First-principles data

compound; space group; case; method; result; expt.
Cd1 Se2 Si1; P-6m2, no. 187; [0001] axis strained uniaxially by -1%; DFT-PBEsol; density of states within about 0.2 eV of the Fermi level 0.249 states/eV per atom; -
Au1 Li1 Mg1 Pd1; F-43m, no. 216; -; DFT-PBE; "density of states within about 0.2 eV of the Fermi level 0.333 states/eV per atom; mean Fermi velocity 8.371 10⁵ m/s; elastic constant C11 79.25 GPa; elastic constant C12 86.28 GPa; elastic constant C44 43.38 GPa"; -
Hf1 Mo1 N2; P-6m2, no. 187; -; RPBE; "density of states within about 0.2 eV of the Fermi level 0.644 states/eV per atom; mean Fermi velocity 2.670 10⁵ m/s"; -
Cu1 In2 Sn1; C2/m, no. 12; P = 0.5 GPa; DFT-PBEsol; "density of states within about 0.2 eV of the Fermi level 0.388 states/eV per atom; mean Fermi velocity 11.13 10⁵ m/s"; -
Pt1 Te1; R-3m, no. 166; biaxially strained by -3.6% in the (10-10) plane, cell otherwise fixed; DFT (LDA); "density of states within about 0.2 eV of the Fermi level 0.465 states/eV per atom; mean Fermi velocity 8.620 10⁵ m/s"; -
Hf2V; P-3m1; +2% biaxial strain in the (0001) plane, other dimensions held; PW91; density of states within about 0.2 eV of the Fermi level 1.048 states/eV per atom; -
Ti2Nb5; C2/m; -2% biaxial strain in the (001) plane; DFT-PBE; "density of states within about 0.2 eV of the Fermi level 1.549 states/eV per atom; energy relative to the unstrained cell 9.008 meV/atom; mean in-plane stress, positive in tension -4.095 GPa"; -
Zn1 Zr1; Pm-3m, no. 221; -; DFT (LDA); "density of states within about 0.2 eV of the Fermi level 0.292 states/eV per atom; mean Fermi velocity 3.315 10⁵ m/s"; -
FeSb; P63/mmc; -; DFT-r2SCAN; "density of states within about 0.2 eV of the Fermi level 1.124 states/eV per atom; mean Fermi velocity 2.483 10⁵ m/s; spin polarisation near the Fermi level -57.53 %; largest spin moment on one atom 2.192 μB"; -
MgCd3; P-6m2; -; DFT-PBE; "density of states within about 0.2 eV of the Fermi level 0.358 states/eV per atom; shear modulus (Hill average) 9.11 GPa; Young's modulus (Hill average) 25.49 GPa; elastic constant C11 50.70 GPa; elastic constant C12 34.15 GPa; elastic constant C13 36.65 GPa"; MgCd3 (P63/mmc): shear modulus 11 GPa (Voigt average from measured stiffnesses)
GeZn2PSb; P4mm; at 1.5 GPa; vdW-DF-cx; density of states within about 0.2 eV of the Fermi level 0.321 states/eV per atom; -
TaVS5; I4mm; -; rSCAN; density of states within about 0.2 eV of the Fermi level 0.542 states/eV per atom; -